Relaxed structures from a DFT study of atomic N adsorbed on bare amorphous Al2O3

They can include metastable forms and reference structures, such as a clean host or a free molecule. Learned potentials proposed many of the starting structures, and made any amorphous part.

A slab (Al36H6NO57, net moment 1 μB), relaxed in r2SCAN+rVV10 with the first 52 atoms held:
100
Lattice="10.3634 0 0 -0.0736 10.699 0 0 0 27" pbc="T T F"
H 0.559 4.656 5
H 9.607 0.713 5.199
H 5.632 10.403 5.731
O 0.467 5.129 5.829
O 9.748 10.666 5.761
H 9.216 6.821 6.071
O 5.081 10.394 6.52
H 5.85 3.325 6.611
H 1.074 0.032 6.696
O 8.667 6.339 6.703
O 9.895 2.857 6.856
O 7.309 9.059 6.923
O 7.394 1.112 7.008
O 5.21 2.731 7.013
O 2.407 3.369 7.13
Al 9.449 4.684 7.081
Al 1.776 5.05 7.104
O 2.843 6.349 7.106
Al 8.641 10.293 7.097
O 1.708 0.529 7.281
Al 1.059 2.227 7.485
Al 5.694 1.061 7.626
O 7.882 4.029 7.639
O 9.609 8.793 7.656
Al 8.473 2.212 7.85
Al 5.698 9.097 7.78
Al 8.071 7.673 7.858
O 3.776 9.044 8.201
Al 3.864 3.176 8.336
O 0.419 4.942 8.326
O 9.387 0.712 8.424
Al 3.141 7.388 8.432
O 4.031 1.361 8.509
O 6.329 7.542 8.528
Al 2.936 10.63 8.5
O 5.972 10.427 8.972
Al 6.879 4.149 9.114
O 0.801 2.328 9.245
O 5.134 4.168 9.174
Al 10.305 8.272 9.16
O 1.593 7.613 9.329
O 9.011 7.104 9.36
O 7.605 2.534 9.503
O 2.728 4.054 9.619
Al 0.226 0.58 9.739
O 4.096 6.629 9.674
Al 0.954 4.024 9.782
O 1.936 10.629 9.955
O 7.274 5.504 10.122
Al 5.875 6.843 10.183
O 9.971 9.604 10.252
Al 4.009 4.947 10.604
Al 5.887 10.111 10.676
Al 8.95 6.038 10.776
Al 8.101 1.826 10.993
O 10.148 4.626 11.003
Al 1.838 7.178 11.052
O 6.285 8.393 11.146
O 9.781 1.369 11.179
O 7.26 0.359 11.467
O 0.111 7.34 11.496
O 4.402 10.544 11.544
O 2.458 5.629 11.624
O 5.209 5.946 11.646
O 4.567 3.471 11.69
Al 2.524 10.358 11.699
O 2.549 8.514 11.935
Al 10.096 9.013 11.926
O 2.332 1.485 12.234
O 7.58 2.792 12.414
Al 0.578 1.364 12.546
O 8.531 5.851 12.508
O 0.767 10.304 12.553
Al 3.488 2.627 12.828
Al 5.914 3.248 12.832
Al 6.9 8.338 12.818
O 8.545 9.032 12.782
Al 9.909 4.665 12.893
Al 7.812 10.616 13.122
O 0.017 2.906 13.18
Al 4.859 0.045 13.323
Al 2.393 5.388 13.393
Al 5.105 6.056 13.363
O 5 1.805 13.51
O 6.289 9.863 13.59
O 0.719 5.597 13.837
Al 2.703 8.379 13.758
Al 8.751 2.636 13.857
O 2.986 3.88 13.854
O 6.071 4.64 13.901
O 3.532 6.71 13.899
O 6.456 7.065 13.854
O 3.429 9.931 13.939
O 8.761 0.961 14.111
Al 7.658 5.659 14.082
O 8.694 4.245 14.408
O 1.204 8.162 14.548
Al 0.176 6.891 14.936
O 8.743 6.797 15.071
N 9.434 6.386 16.334

A slab (Al36H6NO57, net moment 1 μB), relaxed in r2SCAN+rVV10 with the first 52 atoms held:
100
Lattice="10.3634 0 0 -0.0736 10.699 0 0 0 27" pbc="T T F"
H 0.559 4.656 5
H 9.607 0.713 5.199
H 5.632 10.403 5.731
O 0.467 5.129 5.829
O 9.748 10.666 5.761
H 9.216 6.821 6.071
O 5.081 10.394 6.52
H 5.85 3.325 6.611
H 1.074 0.032 6.696
O 8.667 6.339 6.703
O 9.895 2.857 6.856
O 7.309 9.059 6.923
O 7.394 1.112 7.008
O 5.21 2.731 7.013
O 2.407 3.369 7.13
Al 9.449 4.684 7.081
Al 1.776 5.05 7.104
O 2.843 6.349 7.106
Al 8.641 10.293 7.097
O 1.708 0.529 7.281
Al 1.059 2.227 7.485
Al 5.694 1.061 7.626
O 7.882 4.029 7.639
O 9.609 8.793 7.656
Al 8.473 2.212 7.85
Al 5.698 9.097 7.78
Al 8.071 7.673 7.858
O 3.776 9.044 8.201
Al 3.864 3.176 8.336
O 0.419 4.942 8.326
O 9.387 0.712 8.424
Al 3.141 7.388 8.432
O 4.031 1.361 8.509
O 6.329 7.542 8.528
Al 2.936 10.63 8.5
O 5.972 10.427 8.972
Al 6.879 4.149 9.114
O 0.801 2.328 9.245
O 5.134 4.168 9.174
Al 10.305 8.272 9.16
O 1.593 7.613 9.329
O 9.011 7.104 9.36
O 7.605 2.534 9.503
O 2.728 4.054 9.619
Al 0.226 0.58 9.739
O 4.096 6.629 9.674
Al 0.954 4.024 9.782
O 1.936 10.629 9.955
O 7.274 5.504 10.122
Al 5.875 6.843 10.183
O 9.971 9.604 10.252
Al 4.009 4.947 10.604
Al 5.864 10.092 10.678
Al 8.938 6.038 10.785
Al 8.1 1.812 10.974
O 10.139 4.643 10.991
Al 1.861 7.178 11.062
O 9.775 1.342 11.182
O 6.251 8.38 11.178
O 7.234 0.363 11.43
O 0.129 7.331 11.512
O 2.466 5.623 11.632
O 5.223 5.913 11.629
O 4.389 10.533 11.569
O 4.523 3.452 11.706
Al 2.506 10.348 11.711
Al 10.099 9.002 11.886
O 2.566 8.497 11.987
O 2.282 1.435 12.304
O 7.555 2.745 12.419
O 8.53 5.848 12.54
Al 0.494 1.296 12.631
O 8.527 9.037 12.628
O 0.772 10.238 12.572
Al 5.882 3.211 12.83
Al 3.439 2.604 12.852
Al 9.922 4.684 12.888
Al 6.918 8.328 12.858
Al 7.862 10.609 13.034
O 0.046 2.949 13.127
Al 4.886 0.032 13.344
Al 5.116 6.027 13.342
Al 2.384 5.387 13.408
O 4.974 1.794 13.53
O 6.356 9.899 13.608
Al 8.787 2.624 13.786
O 0.701 5.684 13.809
Al 2.783 8.347 13.819
O 9.015 0.924 13.887
O 2.917 3.856 13.873
O 6.05 4.6 13.899
O 3.564 6.666 13.898
O 6.449 7.033 13.856
O 3.523 9.878 14.026
Al 7.623 5.596 14.125
O 8.686 4.188 14.413
Al 0.088 7.065 14.773
O 1.394 8.104 14.782
O 8.833 7.915 14.909
N 8.765 6.583 15.322

A slab (Al36H6NO57, net moment 1 μB), relaxed in r2SCAN+rVV10 with the first 52 atoms held:
100
Lattice="10.3634 0 0 -0.0736 10.699 0 0 0 27" pbc="T T F"
H 0.559 4.656 5
H 9.607 0.713 5.199
H 5.632 10.403 5.731
O 0.467 5.129 5.829
O 9.748 10.666 5.761
H 9.216 6.821 6.071
O 5.081 10.394 6.52
H 5.85 3.325 6.611
H 1.074 0.032 6.696
O 8.667 6.339 6.703
O 9.895 2.857 6.856
O 7.309 9.059 6.923
O 7.394 1.112 7.008
O 5.21 2.731 7.013
O 2.407 3.369 7.13
Al 9.449 4.684 7.081
Al 1.776 5.05 7.104
O 2.843 6.349 7.106
Al 8.641 10.293 7.097
O 1.708 0.529 7.281
Al 1.059 2.227 7.485
Al 5.694 1.061 7.626
O 7.882 4.029 7.639
O 9.609 8.793 7.656
Al 8.473 2.212 7.85
Al 5.698 9.097 7.78
Al 8.071 7.673 7.858
O 3.776 9.044 8.201
Al 3.864 3.176 8.336
O 0.419 4.942 8.326
O 9.387 0.712 8.424
Al 3.141 7.388 8.432
O 4.031 1.361 8.509
O 6.329 7.542 8.528
Al 2.936 10.63 8.5
O 5.972 10.427 8.972
Al 6.879 4.149 9.114
O 0.801 2.328 9.245
O 5.134 4.168 9.174
Al 10.305 8.272 9.16
O 1.593 7.613 9.329
O 9.011 7.104 9.36
O 7.605 2.534 9.503
O 2.728 4.054 9.619
Al 0.226 0.58 9.739
O 4.096 6.629 9.674
Al 0.954 4.024 9.782
O 1.936 10.629 9.955
O 7.274 5.504 10.122
Al 5.875 6.843 10.183
O 9.971 9.604 10.252
Al 4.009 4.947 10.604
Al 5.907 10.09 10.668
Al 8.947 6.04 10.793
Al 8.093 1.804 10.987
O 10.147 4.61 11.012
Al 1.823 7.213 11.083
O 6.296 8.38 11.142
O 9.773 1.367 11.157
O 7.245 0.35 11.495
O 0.083 7.365 11.523
O 4.413 10.535 11.495
O 5.216 5.946 11.641
O 4.573 3.506 11.71
O 2.465 5.666 11.656
Al 2.551 10.432 11.679
Al 10.053 9.053 11.934
O 2.308 1.572 12.038
O 2.47 8.58 11.972
O 7.606 2.781 12.395
Al 0.607 1.408 12.47
O 8.529 5.825 12.525
O 0.729 10.351 12.574
Al 3.477 2.611 12.786
Al 5.944 3.215 12.816
Al 6.855 8.304 12.837
O 8.498 9.043 12.806
Al 9.839 4.584 12.892
O 10.33 2.837 13.212
Al 7.719 10.602 13.183
Al 4.812 0.066 13.272
Al 2.292 5.304 13.404
Al 5.217 5.925 13.36
O 5.004 1.805 13.466
O 6.182 9.818 13.588
O 3.145 10.347 13.74
O 2.816 3.761 13.826
O 0.629 5.6 13.8
Al 2.343 8.815 13.78
Al 8.702 2.585 13.906
O 6.15 4.551 13.924
O 6.473 7.013 13.857
N 3.59 6.441 14.106
Al 7.722 5.676 14.189
O 8.525 0.951 14.267
O 8.706 4.198 14.425
O 3.679 7.75 14.375
O 0.868 8.307 14.456
Al 10.227 6.978 14.586
O 8.702 6.736 15.194

A slab (Al36H6NO57, net moment 3 μB), relaxed in r2SCAN+rVV10 with the first 52 atoms held:
100
Lattice="10.3634 0 0 -0.0736 10.699 0 0 0 27" pbc="T T F"
H 0.559 4.656 5
H 9.607 0.713 5.199
H 5.632 10.403 5.731
O 0.467 5.129 5.829
O 9.748 10.666 5.761
H 9.216 6.821 6.071
O 5.081 10.394 6.52
H 5.85 3.325 6.611
H 1.074 0.032 6.696
O 8.667 6.339 6.703
O 9.895 2.857 6.856
O 7.309 9.059 6.923
O 7.394 1.112 7.008
O 5.21 2.731 7.013
O 2.407 3.369 7.13
Al 9.449 4.684 7.081
Al 1.776 5.05 7.104
O 2.843 6.349 7.106
Al 8.641 10.293 7.097
O 1.708 0.529 7.281
Al 1.059 2.227 7.485
Al 5.694 1.061 7.626
O 7.882 4.029 7.639
O 9.609 8.793 7.656
Al 8.473 2.212 7.85
Al 5.698 9.097 7.78
Al 8.071 7.673 7.858
O 3.776 9.044 8.201
Al 3.864 3.176 8.336
O 0.419 4.942 8.326
O 9.387 0.712 8.424
Al 3.141 7.388 8.432
O 4.031 1.361 8.509
O 6.329 7.542 8.528
Al 2.936 10.63 8.5
O 5.972 10.427 8.972
Al 6.879 4.149 9.114
O 0.801 2.328 9.245
O 5.134 4.168 9.174
Al 10.305 8.272 9.16
O 1.593 7.613 9.329
O 9.011 7.104 9.36
O 7.605 2.534 9.503
O 2.728 4.054 9.619
Al 0.226 0.58 9.739
O 4.096 6.629 9.674
Al 0.954 4.024 9.782
O 1.936 10.629 9.955
O 7.274 5.504 10.122
Al 5.875 6.843 10.183
O 9.971 9.604 10.252
Al 4.009 4.947 10.604
Al 5.847 10.131 10.689
Al 8.947 6.035 10.755
Al 8.116 1.838 10.996
O 10.126 4.635 10.991
Al 1.874 7.212 11.063
O 9.785 1.366 11.161
O 6.227 8.39 11.168
O 7.225 0.381 11.478
O 0.157 7.36 11.513
O 2.48 5.647 11.625
O 4.363 10.54 11.59
O 4.497 3.433 11.715
O 5.246 5.888 11.663
Al 2.45 10.389 11.701
Al 10.069 9.012 11.896
O 2.603 8.524 11.979
O 2.188 1.455 12.322
O 7.544 2.857 12.351
O 8.551 5.976 12.484
O 0.767 10.225 12.557
Al 0.358 1.291 12.715
O 8.522 9.007 12.745
Al 5.858 3.028 12.781
Al 6.888 8.338 12.82
Al 3.366 2.597 12.854
Al 9.835 4.634 12.875
Al 7.84 10.626 13.112
O 10.272 2.963 13.241
Al 5.046 6.114 13.342
Al 2.342 5.376 13.384
Al 4.776 10.694 13.373
O 4.87 1.746 13.53
O 6.324 9.86 13.617
O 9.154 0.896 13.771
O 0.663 5.645 13.798
Al 2.734 8.386 13.801
O 2.864 3.857 13.872
O 3.498 6.694 13.911
O 6.462 7.002 13.86
Al 8.609 2.627 14.02
O 3.532 9.849 14.12
N 5.658 4.449 14.158
Al 7.949 5.997 14.166
O 8.558 4.371 14.35
Al 0.116 7.045 14.702
O 1.304 8.19 14.711
O 8.879 7.03 15.165
O 5.599 4.237 15.367
